PBEsol run on CdZn5S3Se3 [Cm], -1.5% biaxial strain in the (001) plane finished: average electron effective mass = 0.13 m₀
PBEsol run on TiHfO4 [P4/nbm] (remark: doubtful) finished: average electron effective mass = 3.12 m₀
PBEsol run on Y2GaInN4 [R3m], on the lattice of Y2ScInN4 finished: average electron effective mass = 0.31 m₀
PBEsol run on α-B6O, +1.6% uniaxial strain along [1-100] finished: average electron effective mass = 0.34 m₀
PBEsol run on ZrP2S6 [Fdd2], +1.2% biaxial strain in the (100) plane finished: average electron effective mass = 1.63 m₀
LDA run on B1 CsBr finished: average electron effective mass = 0.36 m₀
PBE run on CsAlSeTe [Fmmm], +3% uniaxial strain along [010] finished: average electron effective mass = 0.46 m₀
r2SCAN run on Cd6Te5Se [P31m] finished: average electron effective mass = 0.09 m₀
r2SCAN run on ScCsNa2F6 [I4/m] finished: average electron effective mass = 0.60 m₀
LDA run on KLaTi2O6 [Pmm2] finished: average electron effective mass = 0.58 m₀
LDA run on MgSiO3 [C2/m] finished: average electron effective mass = 0.39 m₀
rev-vdW-DF2 run on Pd3P2S8 [P-3m1], +1.5% uniaxial strain along [1-100] finished: average electron effective mass = 1.01 m₀
PBE+D3(BJ) run on PbSb2O6-type SrSb2O6 [P-31m], -3% uniaxial strain along [0001] finished: average electron effective mass = 0.40 m₀
PBE run on Sb2OTe2, 2D sheet, +0.75% biaxial strain in its plane finished: average electron effective mass = 0.83 m₀
PBEsol run on Mg5ZnO6 [Cm] finished: average electron effective mass = 0.32 m₀
PBEsol run on Ge3Si3N8 [C2], -3% biaxial strain in the (100) plane, other dimensions held (remark: doubtful) finished: average electron effective mass = 0.64 m₀
PBE+D3(BJ) run on Al4Te2SeS [P3m1], +1% uniaxial strain along [1-100] finished: average electron effective mass = 0.43 m₀
WC run on InScYN3 [P3m1] finished: average electron effective mass = 0.47 m₀
PBE run on 4H-ZnS, +1.5% biaxial strain in the (0001) plane finished: average electron effective mass = 0.17 m₀ [measured: unstrained ZnS (phase not stated): electron mass 0.28 m_e (at Γ)]
LDA run on ZnScInO4 [R3m] finished: average electron effective mass = 0.27 m₀
WC run on ZnBa2S3 [Pnma], -1.5% biaxial strain in the (001) plane finished: average electron effective mass = 0.52 m₀
rev-vdW-DF2 run on GeSc4Te7 [P-3m1], -1.6% biaxial strain in the (0001) plane (remark: doubtful: the gap is so narrow that the bands may be inverted) finished: average electron effective mass = 0.53 m₀
PBE run on TiSiC2 [R3m] (remark: doubtful) finished: average electron effective mass = 0.77 m₀
PBE+D3 run on GaInS2 [Pm] finished: average electron effective mass = 0.18 m₀
r2SCAN run on AlInSb2 [R3m], -3% uniaxial strain along [0001] finished: average electron effective mass = 0.14 m₀
PBE run on CdLiCsF4 [P4/mmm] finished: average electron effective mass = 0.58 m₀
r2SCAN run on AlYO3 [R-3c] finished: average electron effective mass = 1.01 m₀
PBE run on AlBaSiH [P3m1] finished: average electron effective mass = 0.29 m₀
PBE run on CaMgO2 [R-3m], +2% biaxial strain in the (11-20) plane finished: average electron effective mass = 0.35 m₀
PBEsol run on Ga4MgCdO8 [F-43m], +2% biaxial strain in the (001) plane, other dimensions held finished: average electron effective mass = 0.22 m₀
r2SCAN run on Zr2ScKO6 [P4/mmm] (remark: doubtful) finished: average electron effective mass = 0.94 m₀
PBE run on Ti2BiLiO6 [Pmm2], -1.2% uniaxial strain along [100] (remark: doubtful) finished: average electron effective mass = 1.44 m₀